According to HSE06, Y16C7OS8 (space group P-1) (no spin) has a computed electronic band gap of 0.00 eV.
According to HSE06, MnNaF4 (space group P21/c) has a computed electronic band gap of 3.87 eV.
At the r2SCAN level, Ga4CuCo3 (space group Pmmm) shows a computed electronic band gap of 0.00 eV.
According to r2SCAN, La7Ga16RuO36 (space group P1) has a computed electronic band gap of 1.00 eV.
According to G0W0@HSE06 with spin-orbit coupling, AgBiF4 (space group P4/mmm) (start: HSE06) has a computed electronic band gap of 5.04 eV.
According to r²SCAN+rVV10, Y4BS3 (space group R-3m) has a computed electronic band gap of 0.00 eV.
At the HSEsol level, Mg16OTe8S7 (space group I-4) shows a computed electronic band gap of 2.68 eV.
According to HSE06, K3Au3Sb2 (space group R-3m) has a computed electronic band gap of 1.39 eV.
At the r2SCAN level, SnZn2Zr (space group P4/mmm) shows a computed electronic band gap of 0.00 eV.
At the r2SCAN level, Zr3Sb (space group I-4) shows a computed electronic band gap of 0.00 eV.
According to HSE06, Sr2BeP2 (space group Cmc21) has a computed electronic band gap of 0.26 eV.
According to HSE06, Ca3SrO4 (space group R-3m) has a computed electronic band gap of 5.03 eV.
According to r2SCAN, Au4Ca2Ba (space group P-1) has a computed electronic band gap of 0.00 eV.
At the HSE06 level, TcZr15O32 (space group P1) shows a computed electronic band gap of 3.66 eV.
At the HSE06 level, VMn2O5 (space group Pnma) shows a computed electronic band gap of 1.60 eV.
At the r²SCANh level, Zn7Hg8AgO16 (space group P-1) shows a computed electronic band gap of 1.48 eV.
At the HSE06 level, ZnNaAs (space group P4/nmm) shows a computed electronic band gap of 1.30 eV.
According to HSE06, BeLi2GeO4 (space group I-4) has a computed electronic band gap of 6.53 eV.
At the G0W0 with spin-orbit coupling level, Zn2GeSe4 (space group I-4) shows a computed electronic band gap of 2.24 eV.
At the HSE06 level, SnGeO4 (space group I41md) shows a computed electronic band gap of 3.15 eV.
According to HSE06, In3AsS3 (space group Cm) has a computed electronic band gap of 1.18 eV.
At the HSE06 level, Sc2CSe (space group P63/mmc) shows a computed electronic band gap of 0.00 eV.
At the HSE06 level, Zn2HgMgS4 (space group I-42m) shows a computed electronic band gap of 2.69 eV.
According to B3LYP, Mg31NaGe16 (space group I-43m) has a computed electronic band gap of 0.00 eV.